First-principles data

Q: What does r2SCAN+U give for HoNbO3 (Pma2, no. 28)?
A: The density is 8.09 g/cm³ and the energy above competing phases is -43 meV/atom.

Q: What does r2SCAN meta-GGA give for BeAl2O4 (Pnma)?
A: The density is 3.71 g/cm³, the energy above competing phases is -16 meV/atom and the cohesive energy is 6.42 eV/atom.
As measured, it has a density of 3.7 g/cm³.

Task: estimate the r2SCAN+rVV10 result for Sc3Sb2Te (P6_3/mmc, no. 194).
Answer: density 5.55 g/cm³, energy above competing phases -3 meV/atom, cohesive energy 4.70 eV/atom and states at Fermi level 0.37 per eV per atom

Task: estimate the r2SCAN meta-GGA result for orthorhombic manganese germanium nitride.
Answer: density 5.46 g/cm³, energy above competing phases 7 meV/atom and cohesive energy 4.57 eV/atom
When it is measured, the density is 5.388 g/cm³ (MgGeN2 type, orthorhombic, calculated from unit cell).

Task: estimate the r2SCAN+rVV10 result for Ta9IrSb2 (I4/mmm, no. 139).
Answer: density 16.09 g/cm³, energy above competing phases 260 meV/atom, cohesive energy 7.40 eV/atom and states at Fermi level 0.45 per eV per atom

Q: What does r2SCAN+rVV10 give for NaGa3Se5 (P21/c)?
A: The density is 4.17 g/cm³, the energy above competing phases is 66 meV/atom and the cohesive energy is 3.43 eV/atom.

Task: estimate the rev-vdW-DF2 result for HfNb2B2N2 (R-3m, no. 166).
Answer: density 9.50 g/cm³, energy above competing phases 91 meV/atom and states at Fermi level 0.43 per eV per atom

Task: estimate the r2SCAN+U result for Cr3Rh2O12 (Pbcn, no. 60).
Answer: density 4.49 g/cm³ and energy above competing phases 45 meV/atom